Simulation summary

When ordered Sn<sub>0.25</sub>Si<sub>0.75</sub>C in Pm, monoclinic is calculated with PBE (remark: doubtful: it includes the strain energy of another functional's geometry), the E<sub>f</sub> is 0.7 eV/atom.